Relaxed structures from a DFT study of a Si vacancy near the interface of Al2O3 on 4H-SiC(0001)

They can include metastable forms and reference structures, such as a clean host or a free molecule. Learned potentials proposed many of the starting structures, and made any amorphous part.

A periodic cell (Al100C150H8O162Si149, charge +1, net moment 1 μB), relaxed in HSE06:
569
Lattice="10.6706 11.0892 0 -11.5242 11.0892 0 0.2194 0.2714 24.2736" pbc="T T T"
C -3.356 11.881 0.13
C 7.739 11.882 0.131
C -0.779 3.081 0.227
C -3.792 3.744 0.216
C -4.623 6.653 0.229
C 0.431 8.207 0.215
C -5.523 9.623 0.187
C 5.577 9.624 0.199
C -1.207 14.167 0.232
C -4.219 14.833 0.224
C -7.25 15.524 0.187
C 3.845 15.525 0.184
C -5.048 17.743 0.239
C -0.007 19.292 0.216
C 0.042 0.086 0.297
C -7.681 7.513 0.284
C 3.424 7.518 0.301
C -2.428 8.909 0.258
C -8.522 10.475 0.276
C 2.583 10.477 0.29
C -0.376 11.174 0.298
C -6.359 12.602 0.325
C 4.739 12.604 0.331
C -2.86 19.996 0.266
C 2.206 2.333 0.374
C 1.285 5.235 0.373
C -1.644 5.978 0.432
C 1.782 13.421 0.384
C 0.853 16.321 0.372
C -2.075 17.063 0.44
Si -2.498 2.52 0.79
Si -6.37 6.19 0.77
Si 4.731 6.187 0.781
Si -4.213 8.398 0.795
Si 6.883 8.398 0.808
Si -5.048 11.349 0.81
Si 6.05 11.351 0.811
Si -2.926 13.605 0.8
Si 5.172 14.36 0.846
Si 0.451 1.836 0.883
Si -3.374 5.449 0.903
Si 1.697 7.016 0.88
Si -7.189 9.206 0.908
Si 3.914 9.211 0.925
Si -10.236 9.894 0.888
Si 0.87 9.894 0.898
Si -2.104 10.677 0.862
Si 8.986 10.675 0.866
Si 0.025 12.924 0.89
Si -5.925 14.354 0.853
Si -3.803 16.535 0.918
Si 1.262 18.101 0.873
Si 2.628 4.051 1.005
Si -1.19 7.699 0.993
Si -8.044 12.156 0.989
Si 3.058 12.157 1.002
Si 2.199 15.142 1.006
Si -1.625 18.784 1.001
Si -0.396 4.74 1.056
Si -0.828 15.825 1.062
C -2.501 2.524 2.726
C -6.372 6.227 2.709
C 4.729 6.221 2.718
C -4.198 8.437 2.716
C 6.894 8.441 2.735
C -5.061 11.381 2.731
C 6.038 11.391 2.739
C -2.93 13.607 2.733
C 0.483 1.8 2.779
C -3.371 5.474 2.789
C 1.75 6.971 2.791
C -1.218 7.707 2.849
C -7.218 9.203 2.782
C 3.893 9.21 2.805
C -10.196 9.92 2.781
C 0.919 9.919 2.794
C -2.076 10.664 2.762
C 9.007 10.664 2.771
C -8.06 12.142 2.833
C 0.062 12.888 2.786
C -5.928 14.353 2.758
C 5.169 14.363 2.754
C -3.801 16.562 2.807
C 1.309 18.053 2.781
C 2.611 4.02 2.852
C -0.381 4.742 2.886
C 3.048 12.143 2.851
C 2.183 15.113 2.854
C -0.814 15.827 2.894
C -1.661 18.791 2.86
Si 6.463 13.127 3.35
Si -1.234 1.302 3.39
Si -2.104 4.241 3.425
Si -5.086 5.005 3.382
Si 3.041 5.753 3.421
Si -2.941 7.207 3.406
Si -5.919 7.949 3.358
Si 5.178 7.941 3.372
Si -8.921 8.688 3.414
Si 2.196 8.691 3.438
Si -0.796 9.439 3.425
Si -3.784 10.159 3.38
Si 7.3 10.164 3.39
Si -6.76 10.906 3.416
Si 4.352 10.911 3.433
Si -9.776 11.642 3.419
Si 1.326 11.643 3.426
Si -1.659 12.389 3.398
Si -4.637 13.111 3.369
Si -7.618 13.872 3.437
Si 3.48 13.882 3.436
Si -2.536 15.32 3.44
Si -5.514 16.077 3.396
Si 2.61 16.849 3.418
Si -3.384 18.296 3.433
Si -1.235 20.524 3.422
Si 0.905 3.507 3.46
Si 0.059 6.48 3.465
Si 0.476 14.597 3.465
Si -0.38 17.565 3.47
C -1.237 1.301 5.292
C 0.905 3.503 5.335
C -2.089 4.259 5.309
C -5.08 5.013 5.28
C 3.039 5.73 5.312
C 0.063 6.475 5.339
C -2.937 7.216 5.298
C 5.169 7.932 5.277
C -5.925 7.951 5.27
C 2.222 8.69 5.346
C -0.784 9.438 5.314
C -3.783 10.159 5.281
C 7.286 10.173 5.324
C -6.774 10.901 5.303
C -9.774 11.638 5.307
C 1.34 11.64 5.314
C -1.651 12.387 5.299
C -4.643 13.111 5.277
C 6.459 13.153 5.268
C -7.628 13.857 5.319
C 3.475 13.87 5.319
C 0.481 14.596 5.341
C -2.526 15.333 5.325
C -5.511 16.073 5.292
C 2.608 16.833 5.312
C -0.388 17.562 5.347
C -3.402 18.316 5.341
C 1.75 19.773 5.308
C -1.241 20.524 5.309
C 4.351 10.911 5.355
Si 0.474 1.778 5.932
Si -2.507 2.545 5.904
Si 2.615 4 5.938
Si -0.375 4.745 5.941
Si -3.37 5.498 5.915
Si -6.356 6.239 5.921
Si 4.743 6.208 5.928
Si -1.227 7.712 5.929
Si -4.221 8.443 5.917
Si -7.207 9.177 5.921
Si 0.928 9.912 5.945
Si -2.078 10.66 5.921
Si 9.005 10.663 5.909
Si -5.065 11.386 5.914
Si 6.051 11.456 5.887
Si -8.061 12.128 5.925
Si 3.043 12.14 5.92
Si 0.056 12.868 5.939
Si -2.947 13.606 5.929
Si -5.915 14.346 5.922
Si 5.18 14.388 5.897
Si 2.187 15.104 5.937
Si -0.814 15.828 5.95
Si -3.81 16.57 5.934
Si 1.322 18.053 5.949
Si -1.684 18.8 5.94
Si 0.47 21.002 5.93
Si 1.771 6.958 5.952
Si 6.821 8.451 5.977
Si 3.947 9.164 5.981
C 0.464 1.766 7.815
C 2.608 3.982 7.822
C -0.383 4.733 7.822
C -3.36 5.503 7.796
C 4.737 6.183 7.812
C 1.765 6.938 7.83
C -1.222 7.711 7.805
C -4.225 8.439 7.804
C -7.219 9.172 7.816
C 0.971 9.892 7.826
C -2.068 10.654 7.806
C 8.946 10.657 7.784
C -5.073 11.376 7.799
C -8.067 12.122 7.808
C 3.085 12.111 7.795
C 0.076 12.855 7.822
C -2.946 13.598 7.817
C 8.135 13.632 7.788
C -5.912 14.338 7.808
C 5.2 14.387 7.781
C 2.193 15.088 7.823
C -0.813 15.822 7.831
C -3.801 16.567 7.811
C 4.316 17.32 7.812
C 1.31 18.04 7.832
C -1.722 18.808 7.813
C 0.454 20.989 7.813
C 6.689 8.489 7.896
C 4.071 9.14 7.907
Si -0.814 3.001 8.433
Si -3.777 3.807 8.444
Si -1.654 5.993 8.439
Si -2.515 8.931 8.437
Si -0.342 11.119 8.439
Si 10.695 11.129 8.431
Si -3.375 11.869 8.441
Si 7.712 11.924 8.384
Si -6.349 12.613 8.424
Si 4.747 12.7 8.387
Si -9.341 13.349 8.447
Si -1.235 14.083 8.439
Si -7.203 15.553 8.441
Si 3.893 15.599 8.438
Si -2.104 17.071 8.449
Si 1.331 5.21 8.459
Si -4.641 6.718 8.452
Si 3.476 7.405 8.465
Si 0.49 8.169 8.454
Si 8.481 8.939 8.451
Si -5.506 9.658 8.458
Si -8.503 10.406 8.451
Si 2.696 10.381 8.472
Si 1.784 13.36 8.452
Si -4.213 14.852 8.461
Si 0.894 16.31 8.464
Si -5.098 17.766 8.467
Si 3.022 18.541 8.455
Si 0.009 19.266 8.454
C 5.479 9.2 8.588
C 5.547 9.524 10.114
C 4.765 12.618 10.23
C -0.851 2.966 10.308
C -1.643 5.996 10.308
C -4.635 6.698 10.335
C 3.435 7.386 10.345
C 0.483 8.148 10.344
C -2.527 8.93 10.313
C 8.547 8.922 10.312
C -0.361 11.103 10.318
C 7.646 11.847 10.255
C -3.406 11.857 10.335
C -6.354 12.622 10.293
C -1.249 14.061 10.316
C -7.204 15.546 10.333
C 3.906 15.562 10.326
C -2.077 17.079 10.318
C -5.075 17.745 10.336
C 0.039 19.242 10.344
C -0.822 22.191 10.305
C 1.316 5.178 10.358
C -5.52 9.644 10.362
C -8.503 10.413 10.353
C 2.62 10.404 10.362
C -9.343 13.349 10.355
C 1.786 13.353 10.353
C -4.201 14.866 10.374
C 6.895 14.889 10.351
C 0.898 16.281 10.369
C 3.02 18.522 10.35
Si 5.937 11.269 10.822
Si 0.454 1.744 10.894
Si 2.616 3.98 10.946
Si -0.421 4.711 10.929
Si 4.751 6.182 10.95
Si 3.864 9.102 10.914
Si -2.097 10.646 10.904
Si 8.969 10.639 10.877
Si 3.075 12.13 10.945
Si 0.055 12.838 10.898
Si -2.967 13.576 10.9
Si 8.096 13.574 10.877
Si -5.903 14.333 10.919
Si 5.21 14.341 10.896
Si 2.203 15.081 10.945
Si -0.844 15.803 10.942
Si 4.334 17.301 10.939
Si 0.463 20.961 10.946
Si -3.31 5.544 11.029
Si 1.736 6.888 10.967
Si -1.243 7.717 10.957
Si -4.227 8.416 10.992
Si 6.848 8.378 10.953
Si -7.23 9.158 10.954
Si 0.909 9.864 10.951
Si -5.125 11.37 10.978
Si -8.043 12.141 10.957
Si -3.747 16.613 11.037
Si 1.316 18.002 10.966
Si -1.685 18.803 10.957
H 0.469 1.696 12.368
H 4.72 6.156 12.439
O 5.684 11.169 12.423
H 0.092 12.798 12.372
H 4.305 17.266 12.428
O -0.515 4.661 12.511
O -2.017 10.725 12.536
O 9.029 10.757 12.503
O 7.969 13.489 12.53
O -0.967 15.739 12.522
O 2.777 3.999 12.624
O 1.814 6.84 12.628
O -1.354 7.893 12.608
O -4.189 8.277 12.589
O 6.867 8.291 12.554
O 3.745 9.166 12.565
O -7.354 9.252 12.604
O 0.888 9.662 12.591
O -5.352 11.423 12.606
O -7.893 12.239 12.631
O 3.252 12.229 12.614
O -3.08 13.514 12.561
O 5.201 14.247 12.562
O -5.907 14.267 12.59
O 2.366 15.094 12.621
O 1.399 17.961 12.626
O -1.806 18.999 12.605
O 0.444 20.774 12.588
O -3.088 5.704 12.656
O -3.554 16.817 12.656
Al 4.245 10.723 13.408
Al -6.86 10.825 13.475
Al -7.496 13.987 13.549
Al 3.609 13.985 13.545
Al -3.454 18.525 13.532
Al -2.985 7.435 13.555
Al -1.716 4.154 13.671
Al 1.996 8.448 13.666
Al -0.928 9.425 13.684
Al -1.957 12.114 13.75
Al 9.102 12.149 13.712
Al -4.614 13.438 13.748
Al -2.15 15.154 13.675
Al 1.577 19.58 13.667
Al -1.393 20.528 13.68
Al 6.495 13.529 13.786
Al 2.544 5.395 13.931
Al 2.131 16.503 13.932
O -0.803 2.63 14.123
O -1.181 13.679 14.135
O -0.609 11.105 14.399
O 10.433 11.121 14.386
O -3.333 3.816 14.579
O -2.397 8.907 14.611
O -8.39 10.132 14.59
O 2.723 10.1 14.555
O -3.565 12.105 14.6
O 7.488 12.129 14.561
O -6.386 13.031 14.632
O 4.762 13.087 14.629
O -3.776 14.85 14.578
O -2.868 20.007 14.595
O 3.928 4.376 14.725
O 2.866 7.058 14.719
O 3.516 15.48 14.716
O 2.441 18.168 14.719
O 0.472 8.754 14.771
O 0.033 19.889 14.766
Al -10.045 11.018 14.858
Al 1.101 11.026 14.86
O -9.541 12.733 14.868
O 1.619 12.742 14.862
Al 0.68 2.78 15.049
O 1.255 4.529 14.955
O 0.847 15.621 14.951
O -1.319 5.257 15.058
O -5.959 10.468 15.139
O 5.14 10.47 15.091
Al 0.296 13.867 15.056
O -1.748 16.279 15.057
O -3.473 6.83 15.236
O -3.888 17.903 15.226
Al -3.135 5.162 15.74
Al -3.56 16.22 15.713
Al -4.42 11.179 15.778
Al 6.671 11.18 15.753
Al 0.154 5.483 15.988
Al 3.82 9.612 16.04
Al -0.278 16.561 15.974
Al -7.292 9.616 16.061
Al -2.945 8.39 16.22
Al -6.785 12.458 16.243
Al 4.317 12.471 16.218
Al -3.382 19.47 16.209
Al -7.085 15.468 16.412
Al 4.015 15.479 16.408
Al 2.843 7.157 16.477
Al 2.401 18.251 16.477
O -0.159 2.39 16.634
O 0.982 6.886 16.631
Al 0.377 8.613 16.601
O -10.535 10.671 16.616
O 0.592 10.67 16.61
O -0.546 13.471 16.637
O 0.533 17.98 16.599
Al -0.063 19.709 16.594
O -6.584 8.008 16.825
O 4.531 8.009 16.81
O -8.805 8.881 16.838
O 2.311 8.88 16.825
O -5.298 15.452 16.75
O 5.805 15.46 16.751
O -3.734 10.014 16.895
O 7.352 10.016 16.879
O -5.126 12.468 16.892
O 5.972 12.466 16.881
O -7.638 11.119 17.022
O 3.471 11.121 16.987
O -7.483 13.852 17.131
O 3.623 13.858 17.125
O -1.827 19.553 17.14
O -1.391 8.458 17.152
O -2.205 5.077 17.323
O 3.256 5.529 17.26
O -2.642 16.149 17.317
O 2.819 16.619 17.255
Al 0.222 0.943 17.56
O 0.35 4.699 17.639
Al -0.179 12.024 17.567
O -0.076 15.79 17.632
O -3.81 7.45 17.711
Al -4.669 14.032 17.693
Al 6.416 14.03 17.696
Al -1.479 14.65 17.749
O -4.235 18.536 17.703
Al -1.062 3.571 17.76
Al 1.934 10.432 17.841
Al -9.19 10.438 17.851
O -2.986 13.706 18.083
O 8.098 13.723 18.092
Al -5.475 7.784 18.198
Al 5.629 7.785 18.193
Al 1.883 5.166 18.413
Al -2.456 6.491 18.366
O -9.691 12.18 18.378
O 1.432 12.169 18.379
Al 1.455 16.248 18.415
Al -2.891 17.56 18.356
O -1.428 11.217 18.545
O 9.642 11.23 18.537
O 0.586 9.067 18.622
Al -8.255 13.192 18.573
Al 2.855 13.195 18.572
O 0.144 20.153 18.625
Al -3.978 10.311 18.683
Al 7.128 10.318 18.67
O -5.556 9.482 18.889
O 5.552 9.481 18.887
Al -1.196 9.083 18.977
Al -1.636 20.152 18.969
O -0.47 2.621 19.242
O 2.373 3.548 19.203
O -0.885 13.7 19.235
O 1.949 14.634 19.201
O -8.403 9.982 19.338
O 2.724 9.964 19.32
O -1.279 7.251 19.427
Al -2.368 12.542 19.399
Al 8.718 12.552 19.402
O -5.358 14.549 19.36
O 5.732 14.553 19.36
O -1.715 18.328 19.415
O -5.742 6.462 19.513
O 5.36 6.464 19.512
O -4.15 11.901 19.548
O 6.939 11.904 19.546
O -6.93 12.274 19.484
O 4.175 12.272 19.479
O -2.906 9.311 19.615
O 8.189 9.31 19.612
O 1.7 6.43 19.681
Al -6.798 10.464 19.674
Al 4.317 10.464 19.678
O 1.266 17.515 19.681
O -2.966 5.524 19.769
Al 1.782 8.425 19.843
O -3.395 16.602 19.767
Al 1.345 19.511 19.842
Al -4.622 5.122 19.945
Al -5.052 16.206 19.948
Al 1.007 2.839 20.122
Al 0.586 13.925 20.124
Al -5.608 13.141 20.456
Al 5.489 13.142 20.456
O -7.735 8.121 20.624
O 3.358 8.114 20.649
Al -1.666 6.303 20.929
Al -2.1 17.384 20.924
O -0.893 9.7 20.969
O -1.325 20.785 20.977
Al -6.675 6.888 21.057
Al 4.431 6.886 21.056
O -10.013 12.46 21.058
O 1.093 12.457 21.058
O 0.683 4.183 21.202
O -1.906 12.243 21.207
O 9.183 12.243 21.204
O 0.254 15.266 21.203
Al 1.512 5.815 21.427
Al -2.584 9.193 21.414
Al 8.506 9.191 21.414
O -6.598 10.32 21.44
O 4.502 10.32 21.444
Al 1.076 16.901 21.428
O 1.366 9.123 21.525
Al -0.368 11.35 21.507
Al 10.721 11.351 21.504
O 0.934 20.188 21.528
O 3.427 5.47 21.612
O -7.103 13.645 21.614
O 3.992 13.642 21.615
O 2.994 16.558 21.61
O -0.067 6.856 21.734
O -2.818 7.406 21.719
O -0.505 17.935 21.732
O -3.249 18.491 21.714
O -4.651 5.149 21.783
O -4.32 13.43 21.795
O 6.778 13.432 21.793
O -5.08 16.237 21.787
O -5.378 7.874 21.858
O 5.721 7.872 21.866
O -1.848 4.705 22.02
O -3.838 10.36 21.974
O 7.254 10.359 21.977
O -2.28 15.789 22.023
Al -8.079 9.329 22.05
Al 3.023 9.331 22.062
Al -8.539 12.535 22.136
Al 2.559 12.53 22.144
Al -3.269 12.032 22.384
Al 7.826 12.031 22.384
Al -3.438 3.963 22.52
Al -0.009 8.541 22.529
Al -5.356 9.594 22.493
Al 5.739 9.59 22.503
Al -3.868 15.049 22.527
Al -0.448 19.622 22.53
Al -4.216 6.788 22.572
Al -7.579 15.155 22.627
Al 3.514 15.154 22.625
Al -4.64 17.875 22.58
Al -0.255 4.226 22.742
Al -0.687 15.31 22.745
O -7.572 8.063 23.149
O -1.741 9.151 23.135
O -8.344 10.966 23.051
O 2.769 10.967 23.066
O -2.181 20.229 23.142
O 2.613 2.818 23.195
O 1.228 5.274 23.233
O 3.54 8.081 23.17
O -11.158 11.43 23.158
O -0.033 11.432 23.159
O 2.191 13.901 23.204
O 0.796 16.356 23.233
H -6.164 12.869 23.505
H 4.928 12.866 23.511
H -1.37 6.299 23.617
H -1.805 17.382 23.625
